Calculated properties

Crystal & Space group & Functional & Result \\
\hline
tantalum nickel phosphide TaNiP$_2$ & Pnma, orthorhombic & r²SCAN & Ta 5d PDOS at E$_F$ (states/eV/Ta atom) 0.30; Ni 3d PDOS at E$_F$ (states/eV/Ni atom) 0.34; P 3p PDOS at E$_F$ (states/eV/P atom) 0.15 \\
Au-Zn compound Au$_4$Zn$_3$ & I4/mmm, tetragonal & r²SCAN & Au 5d PDOS at E$_F$ (states/eV/Au atom) 0.061; Zn 3d PDOS at E$_F$ (states/eV/Zn atom) 0.008 \\
Sc-Mg-Ag compound Sc$_2$MgAg$_2$ & P4/mbm, tetragonal & r²SCAN & Sc 3d PDOS at E$_F$ (states/eV/Sc atom) 1.65; Ag 4d PDOS at E$_F$ (states/eV/Ag atom) 0.053 \\
Ti-Ir-In compound Ti$_6$Ir$_2$In & C2/m, monoclinic & r²SCAN & Ti 3d PDOS at E$_F$ (states/eV/Ti atom) 0.81; Ir 5d PDOS at E$_F$ (states/eV/Ir atom) 0.27; In 5s PDOS at E$_F$ (states/eV/In atom) 0.028; In 5p PDOS at E$_F$ (states/eV/In atom) 0.15 \\
Ti-Rh-Au compound Ti$_3$Rh$_2$Au$_3$ & P$\bar{6}$2m, hexagonal & r²SCAN & Ti 3d PDOS at E$_F$ (states/eV/Ti atom) 1.33; Rh 4d PDOS at E$_F$ (states/eV/Rh atom) 0.17; Au 5d PDOS at E$_F$ (states/eV/Au atom) 0.17 \\
Sr-Ga compound Sr$_3$Ga$_2$ & C2/c, monoclinic & r²SCAN & Sr 4d PDOS at E$_F$ (states/eV/Sr atom) 0.51; Ga 4s PDOS at E$_F$ (states/eV/Ga atom) 0.020; Ga 4p PDOS at E$_F$ (states/eV/Ga atom) 0.70 \\
LaAu4Ge2 & Cmmm & r²SCAN & La 5d PDOS at E$_F$ (states/eV/La atom) 0.41; La 4f PDOS at E$_F$ (states/eV/La atom) 0.11; Au 5d PDOS at E$_F$ (states/eV/Au atom) 0.077; Ge 4s PDOS at E$_F$ (states/eV/Ge atom) 0.062; Ge 4p PDOS at E$_F$ (states/eV/Ge atom) 0.26 \\
Fe-Ni-Ir-Ga compound FeNiIr$_4$Ga$_2$ & P4/mmm, tetragonal & r²SCAN & Fe 3d PDOS at E$_F$ (states/eV/Fe atom) 0.54; Ni 3d PDOS at E$_F$ (states/eV/Ni atom) 1.87; Ir 5d PDOS at E$_F$ (states/eV/Ir atom) 0.56; Ga 4s PDOS at E$_F$ (states/eV/Ga atom) 0.011; Ga 4p PDOS at E$_F$ (states/eV/Ga atom) 0.097 \\